| compound | symmetry | theory | result |
|---|---|---|---|
| Co3 Ga1 Os1 | Cm | DFT (PBEsol) | volumetric mass density 12.67 g/cc; mean NN distance 2.454 Å; lattice parameter a 7.996 Å; unit-cell edge length b 3.559 Å; c-axis length 5.648 Å; conventional-cell β 134.6 deg |
| Hf1 O1 Zr1 | P2/m | r2SCAN meta-GGA | volumetric mass density 10.16 g/cc; mean NN distance 2.275 Å; average distance d_avg from Zr to the 3 nearest atoms 2.287 Å; average distance d_avg from Hf to the 3 nearest atoms 2.277 Å |
| ordered PbSi₁.₅Ge₂.₅ | Imm2 | r2SCAN meta-GGA | volumetric mass density 5.742 g/cc; mean NN distance 2.457 Å; lattice parameter a 4.102 Å; unit-cell edge length b 20.77 Å; c-axis length 5.849 Å; average distance d_avg from Si to the 4 nearest atoms 2.436 Å |
| As3 B2 In1 | Imm2 | r2SCAN meta-GGA | volumetric mass density 5.650 g/cc; mean NN distance 2.176 Å; average distance d_avg from In to the 4 nearest atoms 2.575 Å |